Simulation summary

palladium phosphide Pd3P [I-4, no. 82] | r2SCAN meta-GGA | DOS within ~0.4 eV of EF: 0.389 states/eV per atom
barium platinum germanide BaPtGe [P2_13, no. 198] | GGA-PBE | DOS within ~0.4 eV of EF: 0.273 states/eV per atom
MoSeTe3V [P-3m1, no. 164] | RPBE | DOS within ~0.4 eV of EF: 0.260 states/eV per atom | near-EF spin polarization: -22.00 % | maximum local spin moment: 1.127 μB
titanium aluminum germanide Ti3AlGe2 [P6_3/mmc, no. 194] | PBE+SOC | DOS within ~0.4 eV of EF: 0.591 states/eV per atom
Mo3IrO8 [R-3] | DFT-LDA | DOS within ~0.4 eV of EF: 0.599 states/eV per atom | near-EF spin polarization: 19.25 % | maximum local spin moment: 0.976 μB
Ga6SbBi5 [Cm] | r2SCAN meta-GGA (remark: doubtful) | DOS within ~0.4 eV of EF: 0.057 states/eV per atom
rhombohedral Sb [R-3m] | PW91 (remark: doubtful) | DOS within ~0.4 eV of EF: 0.174 states/eV per atom
iron antimonide FeSb [Cmcm, no. 63], under biaxial strain of +1% in the (001) plane | RPBE | DOS within ~0.4 eV of EF: 0.832 states/eV per atom | maximum local spin moment: 1.847 μB
barium nickel germanide Ba2Ni5Ge4 [C2/m, no. 12], under biaxial strain of -0.8% in the (010) plane | r2SCAN meta-GGA | DOS within ~0.4 eV of EF: 0.556 states/eV per atom | elastic strain energy: 1.277 meV/atom | avg. in-plane stress (+ = tension): -1.304 GPa
tungsten molybdenum rhenium sulfide WMo2ReS8 [Pmm2, no. 25], uniaxial strain ∥ [010]: +2.4% | GGA-PBE | DOS within ~0.4 eV of EF: 0.236 states/eV per atom
CHfN2Ti2 [P3m1, no. 156], uniaxial strain ∥ [0001]: +3% | rSCAN | DOS within ~0.4 eV of EF: 0.342 states/eV per atom
WTi2SnS8 [C2/m], +2% uniaxial strain along [001], other dimensions held | GGA-PBE | DOS within ~0.4 eV of EF: 0.386 states/eV per atom | elastic strain energy: 1.542 meV/atom | uniaxial stress σ (positive in tension): 1.413 GPa
Mn-Fe-Pd-Ni compound MnFe2Pd4Ni5 [Pmm2, no. 25], under biaxial strain of +2% in the (001) plane | DFT-LDA | DOS within ~0.4 eV of EF: 1.016 states/eV per atom | near-EF spin polarization: -37.12 % | maximum local spin moment: 3.372 μB
NbW3S7Se [Pm], +2% biaxial strain in the (001) plane | PBE+D3(BJ) (remark: doubtful: the average over energy may be far from the value at the Fermi level itself, and can even change the other way) | DOS within ~0.4 eV of EF: 0.228 states/eV per atom
Ca-Mg-Nb compound CaMg14Nb [P-6m2, no. 187], under biaxial strain of +1.6% in the (0001) plane | GGA-PBEsol | DOS within ~0.4 eV of EF: 0.615 states/eV per atom | elastic strain energy: 3.262 meV/atom | avg. in-plane stress (+ = tension): 1.395 GPa
TaSiC2 [P3m1] | r2SCAN+rVV10 | DOS within ~0.4 eV of EF: 0.261 states/eV per atom
indium arsenide InAs [Cmcm, no. 63] | PBE+D3 | DOS within ~0.4 eV of EF: 0.397 states/eV per atom | total-energy difference E − E_P4/mmm: -190.1 meV/atom
Ta2Al3C4 [P63/mmc] | DFT-LDA | DOS within ~0.4 eV of EF: 0.134 states/eV per atom
Mn-Fe-Pt compound MnFe2Pt9 [P4/mmm, no. 123] | GGA-PBE | DOS within ~0.4 eV of EF: 0.925 states/eV per atom | near-EF spin polarization: -19.78 % | maximum local spin moment: 3.703 μB
CN5Nb2Zr4 [Pm, no. 6], under biaxial strain of +1% in the (100) plane | GGA-PBE | DOS within ~0.4 eV of EF: 0.343 states/eV per atom
MoO6Te [P2_1/m, no. 11], with the lattice vectors of WMoO6 | GGA-PBE (remark: doubtful) | DOS within ~0.4 eV of EF: 0.177 states/eV per atom
PdPtGeSi [Pm] | GGA-PBE | DOS within ~0.4 eV of EF: 0.269 states/eV per atom
hafnium zirconium nitride HfZr3N4 [C2/m, no. 12], +2.4% strain along the [100] axis, no transverse cell relaxation | vdW-DF-cx | DOS within ~0.4 eV of EF: 0.320 states/eV per atom
niobium tungsten carbide Nb3W3C5 [Cm, no. 8] | GGA-PBEsol | DOS within ~0.4 eV of EF: 0.412 states/eV per atom